First-principles data

Task: estimate the DFT-HSE06 result for a SrMn2(PO4)2(100) slab (space group P-1, triclinic) (terminated by SrMn over O, O, O, O and MnPO3, from the bulk band edges).
Answer: EA 1.71 eV

Q: What does DFT-r2SCAN give for a La2MoO6(112) slab (space group I41/acd, tetragonal) (terminated by O over 2 La, from the bulk band edges)?
A: The EA is 2.46 eV.

Q: What does DFT-r2SCAN give for a K2NiF4-type Ca2SiO4(001) slab (terminated by O over Ca, from the bulk band edges)?
A: The EA is -0.85 eV.

Q: What does DFT-HSE06 give for a HfSe2S(10-1) slab (space group P21/m, monoclinic) (terminated by S over 2 Se, from the bulk band edges)?
A: The EA is 4.63 eV.